Calculated properties

[r²SCAN] Lu2AcCu3Si3 [P-6m2]: net magnetic moment μ = 0.00 μB per atom
[r2SCAN+rVV10] Pd2Ag7 [P-31m]: calculated bandgap energy = 0.00 eV
[HSE] Ca3AlP3 [Pnma]: calculated minimum direct band gap = 1.54 eV
[r²SCAN] Ca2AcPtGe2 [Pnma]: net magnetic moment μ = 0.00 μB per atom
[VASP (PBEsol, Makov-Payne)] O on a 3-fold site next to Sn and La in polar HfO2 at a relative chemical potential Δμ(O) of −2 eV: trap depth Et for the first electron = 0.594 eV, optical trap depth of the first electron = 1.62 eV, Eb = -0.0359 eV
[our DFT code (PBE, 216 sites) and PyCCE] NV defect in diamond (charge state −1, back Si, 0.53% C-13, 10% Si-29) with strain components (0, 0, +1) in percent: ¹³C Fermi contact term at C1 = 128 MHz, number of nuclear memory qubits per defect = 0.278, T2,Ramsey = 3.68 µs, spin-echo decoherence time T2 = 1.84 ms
[r²SCAN] Rb2NiF6 [Fm-3m]: EST (hole) = 0.78 eV, self-trapped hole level depth = 1.64 eV
[r²SCAN] pyrochlore La2Ce2O7: density = 6.36 g/cm^3, formation energy with respect to competing phases = 15 meV/atom, atomization energy per atom = 6.93 eV per atom